formula  symmetry  theory  result
HfZr5Al2  No. 55  r2SCAN  elastic constant C44 80.3 GPa; elastic constant C55 80.3 GPa; elastic constant C66 39.9 GPa
Y4MgAg2Au  No. 166  r2SCAN  orbital-resolved DOS at EF for Y 4d (eV⁻¹ per Y atom) 0.97; orbital-resolved DOS at EF for Ag 4d (eV⁻¹ per Ag atom) 0.062; orbital-resolved DOS at EF for Au 5d (eV⁻¹ per Au atom) 0.071
BaSrAu2Bi2  P-3m1  r2SCAN+rVV10  DOS at the Fermi level (SOC included) 0.04 per eV per atom
Al4SnTe7  No. 31  HSE06  computed Eg (direct) 2.18 eV; computed Eg^SOC 2.06 eV; computed Eg^dir (with SOC) 2.15 eV